We ran r2SCAN meta-GGA on In5GaP4Sb2 (Cm) (-1.6% biaxial strain in the (001) plane) and found that its energy relative to the unstrained cell is 4.760 meV/atom and its mean in-plane stress, positive in tension is -1.735 GPa.
We ran HSE06 hybrid DFT on LaCu3P2 (No. 164) and found that its density of states within about 0.2 eV of the Fermi level is 0.036 states/eV per atom.
When Mn3IrRhSe8 (No. 8) is calculated with HSE06 hybrid DFT (remark: not the ground state), the magnetic moment is 0.85 μB/atom.
When TaWC2 (No. 44) is calculated with DFT (PBEsol), the elastic Debye temperature is 563.0 K.
We ran DFT (PBEsol) on RuCo3 (P-6m2) and found that its volume is 11.2 Å³/atom.
When Mg3NbAu4 (P4/mmm) (+1% biaxial strain in the (001) plane) is calculated with DFT (PBEsol), the energy relative to the unstrained cell is 1.112 meV/atom and the mean in-plane stress, positive in tension is 0.931 GPa.
We ran SevenNet-0 (machine-learned potential) on CdHgZnTe3 (No. 107) (at 1 GPa) and found that its volume is 27.0 Å³/atom.
We ran HSE12s+SOC on Ti3Pd5 (No. 123) (at 20 GPa) and found that its theoretical band gap is 0.00 eV.
When Y3TaO7 (No. 63) (shear strain of +4.5% between the [001] and [100] directions) is calculated with DFT (PBEsol), the electron effective mass is 0.95 m_e.
We ran SCAN+rVV10 on ordered Ca2Sn0.5Ge0.5S3 (No. 12) and found that its hole mass (harmonic mean over directions) is 0.357 m_e.
We ran GLLB-SC on InAl5As3P3 (No. 156) (-2.25% uniaxial deformation along [11-20], cell otherwise fixed) (remark: doubtful) and found that its electron effective mass is 0.34 m_e.
We ran DFT-LDA on AsS2 (No. 205) (remark: doubtful: it includes the strain energy of another functional's geometry) and found that its energy relative to the P21 structure is 245.2 meV/atom.
When Fe2NiAl3 (No. 123) (lattice fixed to that of Fe2IrAl3) is calculated with DFT (PBEsol), the theoretical band gap is 0.00 eV.
We ran MACE-MPA-0 (machine-learned potential) on Co3RuNi4 (No. 123) and found that its elastic constant C44 is 149.5 GPa, its Poisson's ratio (Hill average) is 0.283, its longitudinal speed of sound in a polycrystal is 6.475 km/s, its transverse speed of sound in a polycrystal is 3.559 km/s and its elastic Debye temperature is 524.4 K.
We ran r²SCAN+D3(BJ) on Y2ScIrAl3Sn2 (No. 38) and found that its formation energy is -0.87 eV/atom.
We ran AM05 on Be4FeSn (No. 216) and found that its bulk modulus is 156 GPa.
We ran PET-OMat-S (machine-learned potential) on HfSb (No. 225) and found that its volume is 24.6 Å³/atom.
We ran vdW-DF-cx on Pb5GeO8 (P-1) (+2% biaxial strain in the (001) plane) and found that its electron effective mass is 1.37 m_e.
We ran DFT (PBEsol) on MgMnRu4Ga2 (No. 123) and found that its volume is 13.4 Å³/atom.
We ran DD-RSH-CAM on ordered MgSe0.5Te0.5 (No. 8) (P3m1 ordered phase) and found that its theoretical band gap is 3.08 eV.
When SnAt2 (No. 166) is calculated with DD-r²SCANH, the theoretical band gap is 1.78 eV.
We ran r2SCAN meta-GGA on La5Ag4Sn (P4/mmm) and found that its formation energy is -0.38 eV/atom.
We ran rVV10 on ordered AlTe0.5Se0.25S0.25 (No. 160) and found that its formation energy is -0.57 eV/atom.
We ran HSE06 hybrid DFT on ordered Ba0.5Sr0.5TiO3 (No. 25) and found that its lattice constant a is 3.915 Å, its lattice constant b is 5.608 Å, its lattice constant c is 5.636 Å, its density is 5.590 g/cm³ and its mean distance to the nearest neighbour is 2.045 Å.